DFT results

Formula; Space group; Method; Energy of mixing from CaO and MgO in the Fm-3m structure [meV/atom]
cubic calcium magnesium oxide (CaMg3O4); #221; PET-OMAD-S (machine-learned potential); 125.0